Computed values

At the DFT (r2SCAN) level, hexagonal Cu3La (space group P63/mmc, hexagonal) shows an atomic volume of 19 Å³/atom.
According to hybrid DFT (HSE06), the neutral O vacancy (site 5 of 6) in orthorhombic ordered Hf0.75Zr0.25O2 (space group Amm2, orthorhombic) (24 atoms per supercell, pure elements as reference) (remark: doubtful) has a defect formation enthalpy ΔHf of 6.3 eV.